Compound  Case  Method  Remark  ¹⁷O C_Q [MHz]  Quadrupolar asymmetry
amorphous InGaZnO4  O atom (bonded to 2 Ga and 1 Zn; to 2 Ga and 2 Zn without the defect; 3.35 Å from the defect) at an O vacancy (charge +2; the missing O was bonded to 1 In, 1 Ga and 2 Zn; nearest metals Zn at 1.9 Å, Ga at 2.4 Å, Zn at 2.5 Å, In at 2.6 Å and Ga at 3.4 Å)  r²SCAN  such values missed their lab check; a learned potential made the glass; includes a lasting rearrangement of the glass  -5.07  0.88